Computed values

TiWO4 (space group Cmmm) by r2SCAN+rVV10 → transport spin polarisation Pt (negative for minority spin) 0.00 %, RMS Fermi velocity vF,rms 2.53 10⁵ m/s, smallest principal value of the plasma frequency tensor 2.28 eV, resistivity–MFP product 19.5 10⁻¹⁶ Ω m², best-axis resistivity scaling figure of merit ρ0 × λ 16.3 10⁻¹⁶ Ω m², (ρλ)_max (worst axis) 22.9 10⁻¹⁶ Ω m²
AgCd4O4 (space group I4/m), (001) surface by DFT-PBEsol → WF 4.2 eV
Rb₆PtGe₂S₈ (space group P-1, #2) by rev-vdW-DF2 → volume 30 Å³ per atom
Ca₄Al₅O₁₀(AsO₄) (space group Cm, #8) by DFT-r2SCAN → volume 13 Å³ per atom
ZnPt₂O₃ (space group I-4m2, #119) by DFT-HSE06 → computed min. direct gap 1.77 eV
strontium dioxide (space group C2/c, #15) by r2SCAN+rVV10 → formation energy per atom -2.2 eV atom⁻¹ [experiment: SrO2 (I4/mmm): formation enthalpy -641.42 kJ/mol (298 K)]
CdSb₂O₄ (space group P4₂/mbc, #135), temperature: 300 by derived from AMSET without the carriers' screening of phonons (r2SCAN's bands fitted to HSE06's, with spin-orbit coupling), and from the phonons' Boltzmann equation (r2SCAN) → ZT_max (p-type, T = 900 K, κph scaled from 300 K) 0.41
NF3·HF (space group P-1) by r2SCAN+rVV10 → formation energy per atom -0.9 eV atom⁻¹